Crystal, System, Theory, SiHO height at 8.19 fs relative to its initial position [Å], SiHO height at 17.11 fs relative to its initial position [Å], SiHO height at 29.11 fs relative to its initial position [Å], SiHO height at 42.61 fs relative to its initial position [Å], SiHO height at 57.61 fs relative to its initial position [Å], SiHO height at 74.11 fs relative to its initial position [Å]
Si₀.₅Ge₀.₅(100)-2×1:H (one per dimer atom) + O (1.6 per nm²), "recoil ejection of SiHO from the surface, 10.34 eV outward normal kick, whole SiHO moiety with shared ligands, anchored by 2 Si-Ge and 1 O-Si bonds, Si 1.36 Å below the highest atom, 1.22 nm² cell, 0 K, 1 trajectory", r2SCAN molecular dynamics, 0.530, 1.02, 1.55, 2.05, 2.53, 3.00